With r2SCAN with hybrid band edges, we obtain for a-Hf0.7In0.3O1.85 on top of 4H-SiC (remark: a learned potential made the glass) a valence band offset (hole barrier) of 2.181 eV.
With r2SCAN with hybrid band edges, we obtain for a-BNbO4 on top of GaN (remark: a learned potential made the glass) a valence band offset (hole barrier) of 1.703 eV.
Calculations on Lu3Cd on amorphous Al2O3 with r2SCAN with HSE06 band edges (remark: a learned potential made the glass; doubtful) yield a Schottky barrier height for holes of 4.918 eV.
Calculations on crystalline NiRu on amorphous HfO2 with 2 O/nm² between them with r2SCAN with HSE06 band edges (remark: a learned potential made the glass; doubtful) yield a Schottky barrier height for holes of 2.916 eV.
Calculations on a crystalline MgMo gate on a-Al2O3, with 2 interfacial O atoms per nm² with r2SCAN with HSE06 band edges (remark: a learned potential made the glass; doubtful) yield a Schottky barrier height for holes of 4.744 eV.
Calculations on crystalline Ni on amorphous ZrO2 with 7 O/nm² between them with r2SCAN with HSE06 band edges (remark: a learned potential made the glass; doubtful) yield a Schottky barrier height for holes of 2.03 eV.
Calculations on amorphous Ti0.6Hf0.4O1.45N0.36 on 4H-SiC with r2SCAN with hybrid band edges (remark: a learned potential made the glass) yield a valence band offset (hole barrier) of 1.067 eV.
Calculations on crystalline HfC on amorphous HfO2 with r2SCAN with HSE06 band edges (remark: a learned potential made the glass; doubtful) yield a Schottky barrier height for holes of 3.445 eV.
Calculations on a-Mg0.5Zr0.5O0.91N0.39 on top of GaN with r2SCAN with hybrid band edges (remark: a learned potential made the glass) yield a valence band offset (hole barrier) of 0.082 eV.
With r2SCAN with HSE06 band edges, we obtain for a largely disordered Zr3Lu gate on a-ZrO2, with 7 interfacial O atoms per nm² (remark: a learned potential made the glass; doubtful) a Schottky barrier height for holes of 4.342 eV.
With r2SCAN with hybrid band edges, we obtain for a-Ga0.6Sc0.4O1.5 on top of GaN (remark: a learned potential made the glass) a valence band offset (hole barrier) of 1.173 eV.
Calculations on a crystalline NbTc gate on a-Al2O3, with 4.5 interfacial O atoms per nm² with r2SCAN with HSE06 band edges (remark: a learned potential made the glass; doubtful) yield a Schottky barrier height for holes of 4.087 eV.